Calculated properties

Cd1 Hg2 S1 Se2 (Cm, No. 8), tellurium on the sulfur site, substitution level 1/6
functional: HISS
calculated largest eigenvalue gap in the neighborhood of the Fermi level: 0.895 eV
calculated E_LUMO − E_HOMO: 0.895 eV

LiC2HO2 (P-1, No. 2), nitrogen on the carbon site (next to 1 H), substitution level 1/12
functional: PET-OMat-S (machine-learned potential)
substitutional energy: -0.58 eV

Al1 O4 V1 (F-43m, No. 216), titanium on the vanadium site, dopant: Ti, 25%
functional: r2SCAN meta-GGA
total spin moment per cell: 1 Bohr magnetons
largest on-site spin moment: 0.174 Bohr magnetons

Rh3Pt (I4/mmm), neutral Rh vacancy (site 2 of 2), 32-atom cell, Pt-rich
functional: GGA-PBEsol
defect formation energy: 1.65 eV

InAlS2 (I4/mcm)
functional: HSE06 hybrid DFT
density of electronic states g(E) within roughly 0.4 eV on either side of the Fermi level: 0.065 states/eV per atom

La4 Sc1 Y4 (I4/mmm, No. 139)
functional: r²SCAN-L
density of electronic states g(E) within roughly 0.2 eV on either side of the Fermi level: 1.765 states/eV per atom

Ge2 Si1 Sn1 (Pmc21, No. 26), (010) face, H-passivated thin film, t = 21.3 Å
functional: LAK
remark: doubtful: it includes the strain energy of another functional's geometry
E_surf with the bulk solid and H2 molecules as reference states: 0.332 J/m^2

SrTe3 (P-421m)
functional: PBEsol+D3(BJ)
formation energy per atom: -0.91 eV per atom